First-principles data

| compound | system | functional | remark | result |
|---|---|---|---|---|
| (001)-oriented tetragonal P4mm PbTiO3 sandwiched between a SrO-terminated SrRuO3(001) bottom electrode and a SrO-terminated SrMoO3(001) top electrode, electrodes shorted | 17 cation planes thick, ending in TiO2, cubic perovskite SrRuO3 and cubic perovskite SrMoO3 strained to fit the film, abrupt single-domain model, polarized away from the top interface, reached by spontaneous reversal from the opposite polarity | HSE06 band edges on the r2SCAN+rVV10 line-up | this method missed its lab check; carriers spilled into the film in r2SCAN+rVV10, so barriers and fields reflect a pinned band edge, not the interface | electron barrier height for polarization directed away from the interface 1.23 eV; electron injection barrier at the electrode to which the polarization points 0.15 eV; Schottky barrier for holes ΦBp (P away from the contact) 1.64 eV; φBp at the interface where P points from the film into the electrode 2.73 eV |
| a shorted capacitor of wurtzite Al0.86Sc0.14N (0001) between N-ended NbN(111) electrodes | 8 cation planes thick, ordered alloy with zigzag chains of the rarer cation, rock-salt NbN strained to fit the film, single domain | r2SCAN+rVV10 | the same calculation in HSE06 missed its lab check; an electrode reconstructed; an interface reacted | electron barrier height for polarization directed away from the interface 3.09 eV; electron injection barrier at the electrode to which the polarization points 2.51 eV; Schottky barrier for holes ΦBp (P away from the contact) 0.55 eV; φBp at the interface where P points from the film into the electrode 1.13 eV |
| Mo(110)/wz-Al0.67Sc0.33N(0001)/Mo(110) heterostructure under short-circuit conditions | 8 cation planes thick, ordered alloy with zigzag chains of the rarer cation, bcc Mo strained to fit the film, single domain, with Ga in place of all the outermost cations at its top interface, polarized away from the top interface | RPBE on r2SCAN+rVV10 geometries | the same calculation in HSE06 missed its lab check; an interface reacted | electron barrier height for polarization directed away from the interface 0.53 eV; electron injection barrier at the electrode to which the polarization points 1.33 eV; Schottky barrier for holes ΦBp (P away from the contact) 2.57 eV; φBp at the interface where P points from the film into the electrode 1.78 eV |
| short-circuited TiN(111)/Hf0.5Zr0.5O2(001)/TiN(111) capacitor with a polar Pca2_1 film and Ti-terminated electrodes | 8 cation planes thick, ordered alloy, rock-salt TiN strained to fit the film, abrupt single-domain model, polarization counted from cubic fluorite, with 1/2 O removed and 1/2 N added for each outermost cation at its top interface, polarized away from the top interface | spin-polarized r2SCAN+rVV10 on geometries relaxed without spin | the same calculation in HSE06 missed its lab check; the film became distorted at an interface | electron barrier height for polarization directed away from the interface 1.11 eV; electron injection barrier at the electrode to which the polarization points 0.39 eV; Schottky barrier for holes ΦBp (P away from the contact) 3.47 eV; φBp at the interface where P points from the film into the electrode 4.19 eV |
| Al(111)/wz-AlN(0001)/Al(111) heterostructure under short-circuit conditions | 12 cation planes thick, fcc Al strained to fit the film, abrupt single-domain model | PBEsol on r2SCAN+rVV10 geometries | the same calculation in HSE06 missed its lab check; an electrode reconstructed | electron barrier height for polarization directed away from the interface 1.80 eV; electron injection barrier at the electrode to which the polarization points 1.90 eV; Schottky barrier for holes ΦBp (P away from the contact) 2.42 eV; φBp at the interface where P points from the film into the electrode 2.33 eV |
| polar orthorhombic Hf0.5Zr0.5O2(001) thin film (space group Pca2_1) with silicon-terminated CoSi2(001) top and bottom electrodes shorted together | 8 cation planes thick, ordered alloy, fluorite-type CoSi2 strained to fit the film, abrupt single-domain model, polarization counted from cubic fluorite, with 1/2 O removed and 1/2 F added for each outermost cation at its top interface, polarized away from the top interface | PBEsol with a finer k-mesh on r2SCAN+rVV10 geometries | the same calculation in HSE06 missed its lab check; the electrode is strained by up to 5.1% | electron barrier height for polarization directed away from the interface 0.96 eV; electron injection barrier at the electrode to which the polarization points 1.27 eV; Schottky barrier for holes ΦBp (P away from the contact) 3.07 eV; φBp at the interface where P points from the film into the electrode 2.76 eV |
| a shorted capacitor of tetragonal (P4mm) PbTiO3 (001) between Cu(001) electrodes | 17 cation planes thick, ending in TiO2, fcc Cu strained to fit the film, abrupt single-domain model | RPBE on r2SCAN+rVV10 geometries | the same calculation in HSE06 missed its lab check; the electrode is strained by up to 8.7%; carriers spilled into the film in r2SCAN+rVV10, so barriers and fields reflect a pinned band edge, not the interface | electron barrier height for polarization directed away from the interface 0.46 eV; electron injection barrier at the electrode to which the polarization points -0.46 eV; Schottky barrier for holes ΦBp (P away from the contact) 1.24 eV; φBp at the interface where P points from the film into the electrode 2.16 eV |
| a shorted capacitor of polar (Pca21) ZrO2 (001) between W(110) electrodes | 8 cation planes thick, bcc W strained to fit the film, abrupt single-domain model, polarization counted from cubic fluorite, with 1/2 O added for each outermost cation at its top interface, polarized away from the top interface | PBEsol with a finer k-mesh on r2SCAN+rVV10 geometries | the same calculation in HSE06 missed its lab check | electron barrier height for polarization directed away from the interface 1.26 eV; electron injection barrier at the electrode to which the polarization points 1.64 eV; Schottky barrier for holes ΦBp (P away from the contact) 2.58 eV; φBp at the interface where P points from the film into the electrode 2.20 eV |
| short-circuited RuO2(100)/Hf0.5Zr0.5O2(001)/RuO2(100) capacitor with a polar Pca2_1 film and O-terminated electrodes | 10 cation planes thick, ordered alloy, rutile RuO2 strained to fit the film, abrupt single-domain model, polarization counted from cubic fluorite | HSE06 band edges on the r2SCAN+rVV10 line-up | this method missed its lab check; sensitive to spin | electron barrier height for polarization directed away from the interface 4.01 eV; electron injection barrier at the electrode to which the polarization points 2.38 eV; Schottky barrier for holes ΦBp (P away from the contact) 1.73 eV; φBp at the interface where P points from the film into the electrode 3.36 eV |
| a shorted capacitor of wurtzite Zn0.67Mg0.33O (0001) between Ta(110) electrodes | 8 cation planes thick, ordered alloy with zigzag chains of the rarer cation, bcc Ta strained to fit the film, single domain | HSE06 band edges on the r2SCAN+rVV10 line-up | this method missed its lab check; an interface reacted; carriers spilled into the film in r2SCAN+rVV10, so barriers and fields reflect a pinned band edge, not the interface | electron barrier height for polarization directed away from the interface -0.02 eV; electron injection barrier at the electrode to which the polarization points 0.09 eV; Schottky barrier for holes ΦBp (P away from the contact) 3.48 eV; φBp at the interface where P points from the film into the electrode 3.37 eV |
| a shorted capacitor of polar (Pca21) Hf0.5Zr0.5O2 (111) between Ru(0001) electrodes | 6 cation planes thick, ordered alloy, hcp Ru strained to fit the film, abrupt single-domain model, polarization counted from cubic fluorite, with Nb in place of the metal of the electrode's first plane at its top interface, polarized away from the top interface | PBEsol with a finer k-mesh on r2SCAN+rVV10 geometries | the same calculation in HSE06 missed its lab check | electron barrier height for polarization directed away from the interface 0.79 eV; electron injection barrier at the electrode to which the polarization points 1.72 eV; Schottky barrier for holes ΦBp (P away from the contact) 3.24 eV; φBp at the interface where P points from the film into the electrode 2.31 eV |
| a shorted capacitor of wurtzite Al0.67Sc0.33N (0001) between Ti-ended TiN(111) electrodes | 8 cation planes thick, ordered alloy with zigzag chains of the rarer cation, rock-salt TiN strained to fit the film, abrupt single-domain model, with Pt in place of the metal of the electrode's first plane at its top interface, polarized toward the top interface | LDA on r2SCAN+rVV10 geometries | the same calculation in HSE06 missed its lab check; the electrode is strained by up to 5.6%; an electrode reconstructed | electron barrier height for polarization directed away from the interface 0.48 eV; electron injection barrier at the electrode to which the polarization points 1.94 eV; Schottky barrier for holes ΦBp (P away from the contact) 2.36 eV; φBp at the interface where P points from the film into the electrode 0.90 eV |
| a shorted capacitor of polar (Pca21) Hf0.5Zr0.5O2 (001) between RhAl(110) electrodes | 8 cation planes thick, ordered alloy, CsCl-type RhAl strained to fit the film, abrupt single-domain model, polarization counted from cubic fluorite | PBEsol on r2SCAN+rVV10 geometries | the same calculation in HSE06 missed its lab check | electron injection barrier at the electrode to which the polarization points 1.93 eV |
| short-circuited TiN(111)/ZrO2(001)/TiN(111) capacitor with a polar Pca2_1 film and Ti-terminated electrodes | 8 cation planes thick, rock-salt TiN strained to fit the film, abrupt single-domain model, polarization counted from cubic fluorite | r2SCAN+rVV10 | the same calculation in HSE06 missed its lab check; a band edge is near the Fermi level in r2SCAN+rVV10, so carriers may spill into the film; electrons in the film probably pin an interface's barrier | electron injection barrier at the electrode to which the polarization points 0.26 eV |
| shorted capacitor of polar (Pca21) Hf0.5Zr0.5O2 (001) on Ti-ended TiN(111) and under RuAl(110) | 8 cation planes thick, ordered alloy, rock-salt TiN and CsCl-type RuAl strained to fit the film, abrupt single-domain model, polarization counted from cubic fluorite, polarized toward the top interface | spin-polarized r2SCAN+rVV10 on geometries relaxed without spin | the same calculation in HSE06 missed its lab check | electron barrier height for polarization directed away from the interface 1.02 eV; electron injection barrier at the electrode to which the polarization points 1.83 eV; Schottky barrier for holes ΦBp (P away from the contact) 3.62 eV; φBp at the interface where P points from the film into the electrode 2.80 eV |
| ferroelectric Pca2_1 ZrO2(001) film sandwiched between Mo(110) electrodes under short-circuit conditions | 8 cation planes thick, bcc Mo strained to fit the film, abrupt single-domain model, polarization counted from cubic fluorite, with 1/2 O removed and 1/2 N added for each outermost cation at its top interface, polarized away from the top interface | TASK on r2SCAN+rVV10 geometries | the same calculation in HSE06 missed its lab check | electron barrier height for polarization directed away from the interface 1.58 eV; electron injection barrier at the electrode to which the polarization points 1.66 eV; Schottky barrier for holes ΦBp (P away from the contact) 3.53 eV; φBp at the interface where P points from the film into the electrode 3.45 eV |